Simulation summary

At the PET-MAD-S 1.6 (machine-learned potential) level, Cs3RbF4 (Im-3m) shows a V/N of 23.1 Å³/atom.